Simulation summary

Crystal; Space group; Method; Shear modulus [GPa]; E-modulus [GPa]
La1 O6 Ta2; C2/m; r2SCAN; 65; 169